Calculated properties

With DFT-r2SCAN, we obtain for In4BrCl3 in Cm an atomic volume of 30 Å³/atom.